Computed values

GGA-PBEsol predicts that ordered AgTe<sub>0.25</sub>S<sub>1.75</sub> (space group #1) (remark: doubtful) has a static permittivity of 13.5. r2SCAN+D4 predicts that LaLuCu<sub>2</sub>O<sub>2</sub>Se<sub>2</sub> (space group #99) ([100] axis strained by -2.4%, remaining dimensions unchanged) has a static permittivity of 18.0. r²SCAN predicts that Ba2CaWO6 (space group C2/m) (+2% uniaxial strain along [001], other dimensions held) has a static permittivity of 28.2. r²SCAN predicts that rubidium potassium gold arsenide (RbKAuAs) (space group #11) ((010) in-plane biaxial strain of -2.25%) (remark: doubtful) has a static permittivity of 11.8. r²SCAN predicts that γ-TaNO ((100) in-plane biaxial strain of +2.4%) has a static permittivity of 43.6. GGA-PBEsol predicts that K2RbIrH6 (space group Fm-3m) has a static permittivity of 8.7. r²SCAN gives BaBiAsB<sub>2</sub>O<sub>7</sub> (space group #146) a static permittivity of 12.5. GGA-PBEsol predicts that BaAg<sub>2</sub>SiS<sub>4</sub> (space group #23) (remark: doubtful) has a static permittivity of 12.1. GGA-PBEsol predicts that BAl<sub>2</sub>N<sub>3</sub> (space group #9) ((100) in-plane biaxial strain of -2%) has a static permittivity of 9.1. GGA-PBEsol predicts that CdCN<sub>2</sub> (space group #166) ((0001) in-plane biaxial strain of -0.5%) has a static permittivity of 12.0. GGA-PBEsol gives TiO2-II (space group Pbcn) (+2.4% uniaxial strain along [010], other dimensions held) a static permittivity of 76.4. When unstrained TiO2 (rutile, P42/mnm) is measured, the static permittivity is 173 (single crystal, along the principal crystal axis). r²SCAN gives SrInAlTe4 (space group P4/nbm) a static permittivity of 11.3. r²SCAN predicts that lanthanum indium gold oxide (LaIn<sub>2</sub>AuO<sub>6</sub>) (space group #2) has a static permittivity of 14.5. GGA-PBEsol predicts that sodium thallium gallium fluoride (NaTl<sub>2</sub>GaF<sub>6</sub>) (space group #164) has a static permittivity of 16.3. GGA-PBEsol gives CsAg2F3 (space group Immm) (remark: doubtful) a static permittivity of 11.0. GGA-PBEsol gives SbInO<sub>3</sub> (space group #62) a static permittivity of 28.3.